First-principles data

NbV3S4Se4 (space group P3m1, trigonal), in the NbMo3S4Se4 lattice; DFT (LDA); net spin moment 0.15 μB/atom
ordered Ge0.5Si0.5O2 (space group C2, monoclinic), 9 GPa; PBE0@PBE; computed energy gap 7.07 eV
CuMn2BiSe4 (space group Cm, monoclinic); DFT-PBEsol; net spin moment 0.00 μB/atom
Pb3ZrNb2O9 (space group Cmmm, orthorhombic); SevenNet-0 (machine-learned potential); volume per atom 14.3 Å³/atom